GGA-PBEsol predicts that RbAgGaF6(100) (C2) (slab thickness = 5.7 Å) has a mean distance to the closest neighbouring atom of 1.967 Å, a slab thickness between the outermost nuclei of 5.035 Å and a shortest interatomic distance of 1.783 Å. r²SCAN predicts that the (101) surface of VPt (P4/mmm) (6.6 Å film) has a mean distance to the closest neighbouring atom of 2.618 Å, a slab thickness between the outermost nuclei of 4.362 Å and a shortest interatomic distance of 2.613 Å. r²SCAN predicts that the (110) surface of ScPtSn (F-43m) (9.0 Å film) has a mean distance to the closest neighbouring atom of 2.660 Å, a slab thickness between the outermost nuclei of 6.830 Å and a shortest interatomic distance of 2.608 Å. HSE gives ordered Mg0.5Cd0.25Hg0.25Se(010) (Cm) (slab thickness = 4.3 Å) a mean distance to the closest neighbouring atom of 2.523 Å, a slab thickness between the outermost nuclei of 2.769 Å and a shortest interatomic distance of 2.496 Å. GGA-PBEsol gives baddeleyite titanium dioxide(010) (slab thickness = 7.3 Å) a mean distance to the closest neighbouring atom of 1.837 Å, a slab thickness between the outermost nuclei of 6.966 Å and a shortest interatomic distance of 1.807 Å. GGA-PBEsol predicts that VSnS4(001) (P21/c) (slab thickness = 6.2 Å) has a mean distance to the closest neighbouring atom of 2.196 Å, a slab thickness between the outermost nuclei of 6.183 Å and a shortest interatomic distance of 2.053 Å. GGA-PBEsol gives Au5Ag2Al(100) (Pbam) (slab thickness = 8.4 Å) a mean distance to the closest neighbouring atom of 2.656 Å, a slab thickness between the outermost nuclei of 7.463 Å and a shortest interatomic distance of 2.562 Å. r²SCAN gives cobalt sulfarsenide(010) (Pmn21) (slab thickness = 18.1 Å) a mean distance to the closest neighbouring atom of 2.243 Å, a slab thickness between the outermost nuclei of 17.86 Å and a shortest interatomic distance of 2.111 Å.